Compound & Space group & System & Theory & Result \\
\hline
intermetallic ScMgAu$_2$ & Fm-3m, #225 & wavelength: 633, thickness: 10 & PBEsol & least plasma energy over polarisations 6.55 eV; ratio of the second-greatest to the greatest of the three principal plasma energies 1; reflectance at 633 nm 57 %; plasmonic quality −ε1/ε2 at 633 nm 0.68; lightness L* 77; redness a* 4 \\
Na4AuCd & I422 & wavelength: 633, thickness: 10 & PBEsol & least plasma energy over polarisations 4.72 eV; reflectance at 633 nm 82 %; plasmonic quality −ε1/ε2 at 633 nm 3.29; lightness L* 89; redness a* 1; yellowness b* 11 \\
Zr$_4$CN$_3$ & Pm-3m, #221 & - & r²SCAN & least plasma energy over polarisations 7.06 eV; share of sunlight that a flat surface absorbs 25 %; plasmonic quality −ε1/ε2 at 800 nm 4.46; reflectance at 800 nm 91 %; transmittance of daylight through a film 10 nm thick 76 %; contrast of the reflectance between polarisations at 800 nm 0 points \\
intermetallic KCd$_2$ & Fd-3m, #227 & wavelength: 800, thickness: 10 & PBEsol & least plasma energy over polarisations 4.55 eV; ratio of the second-greatest to the greatest of the three principal plasma energies 1; reflectance at 800 nm 72 %; plasmonic quality −ε1/ε2 at 800 nm 1.00; lightness L* 90; redness a* -1 \\
lithium magnesium hafnium nitride (Li$_2$Mg$_4$Hf$_9$N$_{14}$) & P-3m1, #164 & - & r2SCAN+rVV10 & least plasma energy over polarisations 0.25 eV; share of sunlight that a flat surface absorbs 64 %; plasmonic quality −ε1/ε2 at 633 nm 0.00; reflectance at 633 nm 52 %; transmittance of daylight through a film 10 nm thick 34 %; contrast of the reflectance between polarisations at 633 nm 13 points \\
CaInSn2 & P4/mmm & wavelength: 633, thickness: 10 & PBEsol & least plasma energy over polarisations 6.86 eV; reflectance at 633 nm 79 %; plasmonic quality −ε1/ε2 at 633 nm 1.28; lightness L* 90; redness a* 0.00; yellowness b* 1 \\
Li$_2$BC & R3m, #160 & - & r2SCAN+rVV10 & least plasma energy over polarisations 2.74 eV; share of sunlight that a flat surface absorbs 39 %; plasmonic quality −ε1/ε2 at 633 nm 5.24; reflectance at 633 nm 66 % \\
calcium copper silicide (CaCuSi) & P6$_3$/mmc, #194 & - & r2SCAN+rVV10 & least plasma energy over polarisations 2.34 eV; share of sunlight that a flat surface absorbs 39 %; plasmonic quality −ε1/ε2 at 633 nm 0.70; reflectance at 633 nm 61 % \\
intermetallic Cu$_2$BeAl & Fm-3m, #225 & - & r²SCAN & least plasma energy over polarisations 8.35 eV; share of sunlight that a flat surface absorbs 31 %; plasmonic quality −ε1/ε2 at 250 nm 0.58; reflectance at 250 nm 50 %; transmittance of daylight through a film 10 nm thick 34 %; contrast of the reflectance between polarisations at 250 nm 0 points \\
calcium yttrium telluride (CaY$_3$Te$_4$) & Pm-3m, #221 & - & r²SCAN & least plasma energy over polarisations 4.94 eV; share of sunlight that a flat surface absorbs 50 %; plasmonic quality −ε1/ε2 at 633 nm 0.26; reflectance at 633 nm 26 %; transmittance of daylight through a film 10 nm thick 88 % \\
cesium hafnium sulfide (CsHfS$_2$) & R-3m, #166 & wavelength: 633, thickness: 10 & PBE & least plasma energy over polarisations 1.09 eV; reflectance at 633 nm 16 %; plasmonic quality −ε1/ε2 at 633 nm 0.00; lightness L* 39; redness a* 23; yellowness b* -26 \\
lanthanum copper antimonide (LaCuSb$_2$) & P4/nmm, #129 & wavelength: 633, thickness: 10 & r2SCAN+rVV10 & least plasma energy over polarisations 1.39 eV; reflectance at 633 nm 45 %; plasmonic quality −ε1/ε2 at 633 nm 0.00; lightness L* 74; redness a* -1; yellowness b* -1 \\